Computed values

Task: estimate the PBEsol result for rhombohedral AgInSn (space group R3m).
Answer: DOS within ~0.2 eV of E_F 0.421 states/eV per atom, average v_F 10.68 10⁵ m/s, C11 58.03 GPa, C12 53.69 GPa, C13 61.50 GPa and C33 75.59 GPa

Q: What does PBEsol give for the monoclinic Sr4IrPd (001) surface (space group C2/c) (6.4 Å film)?
A: The DOS within ~0.2 eV of E_F is 0.798 states/eV per atom.